{"compound": "tetragonal BaSrLa2O4", "space_group": "P4/mmm", "method": "r2SCAN, from the optical spectrum", "plasma energy of the free electrons [eV]": 4.88}
{"compound": "hexagonal La4Al3", "space_group": "P6/mmm", "system": "wavelength: 350, thickness: 10", "method": "PBEsol, from the optical spectrum", "plasma energy of the free electrons [eV]": 3.16}
{"compound": "Cu3ScS4", "space_group": "I-42m", "method": "r2SCAN, from the optical spectrum", "plasma energy of the free electrons [eV]": 1.71}
{"compound": "hexagonal Ni2SbTe2", "space_group": "P6_3/mmc", "method": "r2SCAN, from the optical spectrum", "plasma energy of the free electrons [eV]": 3.42}
{"compound": "cubic In2Bi3", "space_group": "I-43d", "method": "r2SCAN, from the optical spectrum", "plasma energy of the free electrons [eV]": 2.76}
{"compound": "orthorhombic CoMn2N3", "space_group": "Imm2", "method": "r2SCAN, from the optical spectrum", "plasma energy of the free electrons [eV]": 3.06}
{"compound": "rock-salt LaTe", "space_group": "Fm-3m", "system": "wavelength: 633, thickness: 10", "method": "PBEsol, from the optical spectrum", "plasma energy of the free electrons [eV]": 4.98}
{"compound": "cubic PoTe", "space_group": "Fm-3m", "method": "r2SCAN+rVV10, from the optical spectrum", "plasma energy of the free electrons [eV]": 11.03}